First-principles data

formula  case  theory  quadrupole coupling constant CQ(²⁷Al) [MHz]  η_EFG  Voronoi spin population of the atom [electrons]  net s-electron spin within the atom's projector augmented-wave sphere [electrons]  PAW-sphere p spin population of the atom [electrons]  integrated d spin density inside the atomic PAW sphere [electrons]
wurtzite AlN  Hf–vacancy defect pair (Hf_Al–V_N), charge -1, spin 1/2, about C1 symmetry, nucleus: Al with 3 N at 1.93 to 1.96 Å, 2.84 Å from the atom with the most spin  HSE06 hybrid DFT  -5.86  0.40  0.144  0.021  0.029  0.005